{"compound": "(001) surface of aminated monoclinic HfO2 with bridge-bonded NH2 (3.8 nm⁻²) and bridge-bonded OH (3.8 nm⁻²)", "system": "recoil ejection of Hf from the surface, outward kick perpendicular to the surface on the Hf atom (5 Hf-O plus 1 Hf-N surface bonds, 2.15 Å below the top atom), 1.06 nm² supercell at 0 K", "method": "r2SCAN+rVV10 on r2SCAN geometries", "remark": "not checked against measurements", "frozen-atom removal energy (to take neutral Hf far away with every atom frozen) [eV]": 23.82}
{"compound": "initially bare Si(111), with adatoms and rest atoms (2×2), then modified (added H: 1.3 per nm²)", "system": "recoil ejection of SiH from the surface, recoil group: whole SiH, direction: outward normal, Si-Si bonds to surface: 3, depth of group's Si below highest atom: 1.49 Å, cell: 1.54 nm², temperature: 0 K", "method": "RPBE on r2SCAN geometries", "remark": "the same calculation in r2SCAN missed its lab check on differences between elements' cohesive energies", "frozen-atom removal energy (to take neutral SiH far away with every atom frozen) [eV]": 6.14}
{"compound": "H:Si0.5Ge0.5(100)-2×1 with one terminal H on each of the two atoms of every dimer", "system": "recoil ejection of Si from the surface, kick along the outward normal to the Si atom, which has 3 Si-Ge and 1 Si-Si bonds to the surface and lies 2.69 Å below the highest atom, 1.22 nm² cell at 0 K", "method": "DFT-r2SCAN", "remark": "not checked against measurements", "frozen-atom removal energy (to take neutral Si far away with every atom frozen) [eV]": 8.53}
{"compound": "initially clean Mo(110) with 4.8 S atoms added per nm²", "system": "recoil ejection of Mo from the surface, outward kick perpendicular to the surface on the Mo atom (10 Mo-Mo plus 1 Mo-S surface bonds, 1.83 Å below the top atom), 0.84 nm² supercell at 0 K", "method": "r2SCAN+rVV10 on r2SCAN geometries", "remark": "the same calculation in r2SCAN missed its lab check on differences between elements' cohesive energies", "frozen-atom removal energy (to take neutral Mo far away with every atom frozen) [eV]": 7.54}